Compound & Symmetry & Method & Remark & Largest spin moment on one atom [μB] & Energy relative to the Pnc2 order [meV/atom] \\
\hline
MnZnF$_4$ & #2 & DFT (r2SCAN) & not the ground state & 4.408 & 1.126 \\